First-principles data

At the DFT (r2SCAN) level, PdPtAu (C2/m) shows a 450 nm reflectance of 62 %, a 550 nm reflectance of 68 %, a 633 nm reflectance of 72 % and a 650 nm reflectance of 72 %. At the DFT (r2SCAN) level, Ga4SnBi (F-43m) shows a 450 nm reflectance of 90 %, a 550 nm reflectance of 90 %, a 633 nm reflectance of 90 % and a 650 nm reflectance of 90 %. According to DFT (r2SCAN), Ag2CdIn2 (C2/m) has a 450 nm reflectance of 80 %, a 550 nm reflectance of 79 %, a 633 nm reflectance of 75 % and a 650 nm reflectance of 74 %. According to DFT (r2SCAN), YCu4Sn (F-43m) has a 450 nm reflectance of 64 %, a 550 nm reflectance of 73 %, a 633 nm reflectance of 72 % and a 650 nm reflectance of 71 %. At the r²SCAN+rVV10 level, SrCuBiSb (P4/nmm) shows a 450 nm reflectance of 27 %, a 550 nm reflectance of 43 %, a 633 nm reflectance of 58 % and a 650 nm reflectance of 61 %. According to r²SCAN+rVV10, BaIn2As2 (R-3m) has a 450 nm reflectance of 45 %, a 550 nm reflectance of 42 %, a 633 nm reflectance of 41 % and a 650 nm reflectance of 40 %. According to DFT (r2SCAN), KC8 (Fddd) has a 450 nm reflectance of 2 %, a 550 nm reflectance of 50 %, a 633 nm reflectance of 58 % and a 650 nm reflectance of 59 %. At the DFT (r2SCAN) level, Y3Rh9Sn3Ge2 (P-62m) shows a 450 nm reflectance of 47 %, a 550 nm reflectance of 52 %, a 633 nm reflectance of 56 % and a 650 nm reflectance of 56 %. At the DFT (r2SCAN) level, RuRh5Al6 (Immm) shows a 450 nm reflectance of 46 %, a 550 nm reflectance of 48 %, a 633 nm reflectance of 49 % and a 650 nm reflectance of 49 %. At the DFT (r2SCAN) level, Sr2MgPd3As4 (P-4m2) shows a 450 nm reflectance of 27 %, a 550 nm reflectance of 28 %, a 633 nm reflectance of 47 % and a 650 nm reflectance of 50 %. According to DFT (r2SCAN), Y2Pd9Pt (P4/mmm) has a 450 nm reflectance of 50 %, a 550 nm reflectance of 44 %, a 633 nm reflectance of 48 % and a 650 nm reflectance of 50 %. At the r²SCAN+rVV10 level, Y4Bi3Se (Cmmm) shows a 450 nm reflectance of 39 %, a 550 nm reflectance of 38 %, a 633 nm reflectance of 37 % and a 650 nm reflectance of 37 %. At the DFT (r2SCAN) level, CuGa2 (I4/mcm) shows a 450 nm reflectance of 80 %, a 550 nm reflectance of 77 %, a 633 nm reflectance of 72 % and a 650 nm reflectance of 73 %. At the DFT (r2SCAN) level, Nd5Co21B4 (P6/mmm) shows a 450 nm reflectance of 54 %, a 550 nm reflectance of 58 %, a 633 nm reflectance of 59 % and a 650 nm reflectance of 60 %. At the DFT (r2SCAN) level, Mg4NiBi (C2/c) shows a 450 nm reflectance of 58 %, a 550 nm reflectance of 57 %, a 633 nm reflectance of 58 % and a 650 nm reflectance of 58 %. At the DFT (r2SCAN) level, YNb2Ge2 (I4/mmm) shows a 450 nm reflectance of 50 %, a 550 nm reflectance of 53 %, a 633 nm reflectance of 54 % and a 650 nm reflectance of 54 %. According to DFT (r2SCAN), Sc4MgAl3 (P4/mmm) has a 450 nm reflectance of 55 %, a 550 nm reflectance of 60 %, a 633 nm reflectance of 60 % and a 650 nm reflectance of 60 %. At the DFT (r2SCAN) level, Heusler UAu2In shows a 450 nm reflectance of 45 %, a 550 nm reflectance of 59 %, a 633 nm reflectance of 68 % and a 650 nm reflectance of 69 %. According to DFT (r2SCAN), CaPt2Zn4 (P42/mnm) has a 450 nm reflectance of 48 %, a 550 nm reflectance of 59 %, a 633 nm reflectance of 63 % and a 650 nm reflectance of 62 %. At the DFT (r2SCAN) level, HfNbNi6 (P-6m2) shows a 450 nm reflectance of 64 %, a 550 nm reflectance of 64 %, a 633 nm reflectance of 61 % and a 650 nm reflectance of 61 %. At the r²SCAN+rVV10 level, La4RhIrTe2 (P2/m) shows a 450 nm reflectance of 46 %, a 550 nm reflectance of 39 %, a 633 nm reflectance of 36 % and a 650 nm reflectance of 34 %. At the r²SCAN+rVV10 level, Cu2HgSnTeSe3 (Cm) shows a 450 nm reflectance of 29 %, a 550 nm reflectance of 30 %, a 633 nm reflectance of 30 % and a 650 nm reflectance of 30 %. At the DFT (r2SCAN) level, YAgZnGa2 (I-4m2) shows a 450 nm reflectance of 46 %, a 550 nm reflectance of 49 %, a 633 nm reflectance of 52 % and a 650 nm reflectance of 53 %. According to r²SCAN+rVV10, Ag2AsTeS4 (P1) has a 450 nm reflectance of 28 %, a 550 nm reflectance of 27 %, a 633 nm reflectance of 26 % and a 650 nm reflectance of 26 %. According to DFT (r2SCAN), Y8Ge3AsS4 (R-3m) has a 450 nm reflectance of 32 %, a 550 nm reflectance of 34 %, a 633 nm reflectance of 36 % and a 650 nm reflectance of 36 %. According to DFT (r2SCAN), La4Rh3Zn (Pmm2) has a 450 nm reflectance of 52 %, a 550 nm reflectance of 54 %, a 633 nm reflectance of 55 % and a 650 nm reflectance of 55 %. According to DFT (r2SCAN), Cu3Si (Pmmm) has a 450 nm reflectance of 61 %, a 550 nm reflectance of 65 %, a 633 nm reflectance of 67 % and a 650 nm reflectance of 68 %. At the DFT (r2SCAN) level, cubic perovskite CsEuF3 shows a 450 nm reflectance of 3 %, a 550 nm reflectance of 8 %, a 633 nm reflectance of 11 % and a 650 nm reflectance of 10 %. At the DFT (r2SCAN) level, La3Cu2Zn3 (Cmcm) shows a 450 nm reflectance of 59 %, a 550 nm reflectance of 63 %, a 633 nm reflectance of 63 % and a 650 nm reflectance of 63 %. According to r²SCAN+rVV10, half-Heusler GdPtBi has a 450 nm reflectance of 45 %, a 550 nm reflectance of 51 %, a 633 nm reflectance of 48 % and a 650 nm reflectance of 48 %. At the DFT (r2SCAN) level, Dy2Tl (Pmmn) shows a 450 nm reflectance of 45 %, a 550 nm reflectance of 49 %, a 633 nm reflectance of 52 % and a 650 nm reflectance of 53 %. At the DFT (r2SCAN) level, Ca2MgZn3 (R-3m) shows a 450 nm reflectance of 72 %, a 550 nm reflectance of 77 %, a 633 nm reflectance of 81 % and a 650 nm reflectance of 80 %.